DFT results

## PrMn2Si2 (I4/mmm)
r2SCAN results
mean vibrational wavenumber of the Pr sublattice: 113 cm⁻¹
mean vibrational wavenumber of the Mn sublattice: 180 cm⁻¹
mean vibrational wavenumber of the Si sublattice: 281 cm⁻¹

## Cu2SnSeS2 (Cmc21, No. 36), at 300 K
r2SCAN results
phononic part of the thermal conductivity: 4.9 W m⁻¹ K⁻¹
isotopically pure lattice thermal conductivity: 5.0 W m⁻¹ K⁻¹
phonon thermal conductivity κph in grains of size 100 nm: 2.2 W m⁻¹ K⁻¹
thermal diffusivity due to phonons: 2.7 mm²/s
isochoric volumetric heat capacity: 1.84 MJ/(m³ K)
Cv-weighted anharmonic phonon linewidth as % of frequency: 2.9

## MnCr(PO4)2 (P21/m, No. 11), at 300 K
r²SCAN+U results
frequency at 50% cumulative lattice thermal conductivity: 68 cm⁻¹
frequency at 90% cumulative lattice thermal conductivity: 164 cm⁻¹

## BiNi2ScO6 (R3, No. 146), at 300 K
r²SCAN+U results
phononic part of the thermal conductivity: 11 W m⁻¹ K⁻¹
isotopically pure lattice thermal conductivity: 11 W m⁻¹ K⁻¹
phonon thermal conductivity κph in grains of size 100 nm: 5.1 W m⁻¹ K⁻¹
thermal diffusivity due to phonons: 3.8 mm²/s
isochoric volumetric heat capacity: 2.87 MJ/(m³ K)
Cv-weighted anharmonic phonon linewidth as % of frequency: 1.4